crystal  symmetry  case  functional  remark  result  experimental value
Li2ScTiB6  P-6m2  -  linear response in PBEsol  -  λ_e-ph 0.38  -
WC-type VN  P6̄m2  double counting: following, kelvin: 600  r2SCAN+DMFT at 600 K  -  sensitivity of the electrical resistivity to a factor-of-ten decrease in the assumed scattering rate 86 %  -
orthorhombic NaMg₂Br₅  Cmcm  -  hybrid DFT (HSE06)  -  E_form -1.59 eV atom⁻¹  -
anatase HfO₂  -  temperature: 300  DFT (r2SCAN)  -  lattice thermal conductivity along the most conductive direction at 300 K (BTE, r2SCAN) 20.04 W/mK; isotopically pure average lattice thermal conductivity at 300 K (r2SCAN, BTE) 16.69 W/mK; r2SCAN BTE 4ph share of heat-carrying phonon scattering at T = 300 K 8.5 %; thermal-conductivity-weighted median phonon mean free path at 300 K from r2SCAN BTE calculations 39.6 nm; κ_lat along the a axis at 300 K from the phonon Boltzmann equation in r2SCAN 20.04 W/mK; κ_ph(300 K) parallel to b from the Peierls–Boltzmann equation at the r²SCAN level 20.04 W/mK  HfO2 (phase not stated): thermal conductivity 1.73 W/(m K) (ceramic, density 9.0 g/cm3)
rhombohedral CuNbO₃  R3c  -  DFT (r2SCAN)  -  E_form -2.10 eV atom⁻¹  -
hexagonal LaIr₃SiB  P6̄m2  -  DFT (r2SCAN)  -  shear modulus G 101 GPa; Young's modulus (Y) 263 GPa  -
triclinic GeNb₃O₃Br₈F  P1  -  DFT (r2SCAN)  -  mass density 4.27 g cm⁻³; E_hull (compound itself excluded from the hull) 66 meV atom⁻¹; E_coh 4.31 eV atom⁻¹  -
sulvanite-type Cu₃TaTe₄  -  -  hybrid DFT (HSE06)  -  calculated VBM–CBM gap 1.79 eV  -
tetragonal CdPb₂O  I4/mmm  -  r2SCAN+rVV10  -  mean atomic volume 21.6 Å3/atom  -
ScZr6NbN8  Fm-3m  -  DFT-PBEsol  -  mean atomic volume 11.5 Å3/atom  -
orthorhombic Bi₄GeO₇Te  Pmc2₁  (1 0 0)-oriented surface  DFT (r2SCAN)  may be polar  γ_surf 1.10 J m⁻²  -
tetragonal Y₄ScRu₃  P4/mmm  -  DFT (r2SCAN)  -  E_form -0.24 eV atom⁻¹  -
hexagonal HoNiP  P6₃/mmc  -  DFT (r2SCAN)  4f moments left out  magnetization M 0.00 Bohr magnetons per atom  -
ferberite (FeWO₄)  P2/c  -  r2SCAN+U  -  mass density 7.46 g cm⁻³; E_hull (compound itself excluded from the hull) -78 meV atom⁻¹  density 7.5 g/cm³ (ferberite, natural mineral)
GeOsS  P21/c  temperature: 300, grain: 20  Boltzmann equation in PET-MAD, on a structure that the potential relaxed and DFT didn't  -  average lattice thermal conductivity at 300 K for a grain size of 20 nm (BTE, machine-learning potential) 4.15 W/mK  -
Pb3CuSbSe5  P3m1  -  hybrid DFT (HSE06)  -  magnetization M 0.00 Bohr magnetons per atom  -